{"compound": "gas-phase oxidative addition Rh(EtCp) + NH3 → RhH(EtCp)(NH2)", "method": "r2SCAN-D4//ωB97X-D3(BJ)", "remark": "the same calculation in ωB97M-V missed its lab check on activation energies", "ΔH‡(298 K) relative to separated reactants on the triplet surface [kJ mol⁻¹]": -34.6}
{"compound": "Al at the Σ11 (332)[1-10] symmetric tilt grain boundary in bcc Mo", "system": "0.93 nm² per solute atom", "method": "r2SCAN", "remark": "this method missed its lab check", "E_seg at the most favorable segregation site, relative to a substitutional site in bulk Mo (negative if bound) [eV]": -0.19}